Computed values

Q: What does r²SCAN+rVV10 give for DB_As (back bonds to two Ga) near the interface between Al2O3 and (001)-oriented GaAs with As termination (0.7 Å into the GaAs from interface 1, the upper As-terminated (001) face of GaAs against Al2O3, total charge 0, reaction: among the atoms of As-H + HF, a step that breaks As-H and F-H and forms As-As and H-H) (remark: one path at one site in one model; a more direct path may be much lower; a doubtful saddle; no saddle lies above both ends; not checked against measurements)?
A: The TS energy vs. isolated neutral passivated site + HF(g) is -0.46 eV.

Q: What does HSE06 give for a Ga dangling bond (backed by three N) near the interface of SiO2 on the polar faces of GaN (0.7 Å into the GaN from interface 1, the Ga face, (0001), of GaN against SiO2, total charge 0, reaction: among the atoms of Ga-H + HF, a step that breaks Ga-O and F-H and forms Ga-F and H-H) (remark: one path at one site in one model; a more direct path may be much lower; the H2 is bound to the site; an end point may not be fully relaxed; the top is that of the reactants' approach, before the bond breaks; more than one step, with one saddle converged; not checked against measurements)?
A: The TS energy vs. isolated neutral passivated site + HF(g) is 0.28 eV.